Calculated properties

a mean-field microkinetic model on optB88-vdW//rev-vdW-DF2 (worse than guessing on published processes) run on thermal ALD of Rh on Rh(111) from Rh(Me-amd)(CO)2, then chd, doses: 10 Pa for 2 s then 100 Pa for 10 s, with 5 s purges, Me-amd: N,N'-dimethylacetamidinate, chd: 1,3-cyclohexadiene (remark: this model missed its lab check; the model has no sink for the precursor's carbon, so any that stays limits growth; no growth of Rh, with solid C favoured; that may be false, as this functional puts deposition too far uphill; a gap in growth may be false, as a full layer can jam in the model) finished: net Rh loading per cycle at T = 400 °C = 0.00 atoms/nm²
a mean-field microkinetic model on optB88-vdW//rev-vdW-DF2 (worse than guessing on published processes) run on thermal ALD RhSi film deposited on the Si-terminated (011) face of MnP-type RhSi (indexed with b < a < c) by dosing Rh(acac)3 before SiH₂Cl₂ in each cycle, doses: 10 Pa for 2 s then 100 Pa for 10 s, with 5 s purges, acac: acetylacetonate (remark: this model missed its lab check; growth from the precursor alone may be false; the model has no sink for the precursor's carbon, so any that stays limits growth; some by-products' volatility is assumed; self-limited growth, with solid SiO2 favoured) finished: net Rh loading per cycle at T = 300 °C = 0.39 atoms/nm², net Si loading per cycle at T = 300 °C = 0.40 atoms/nm²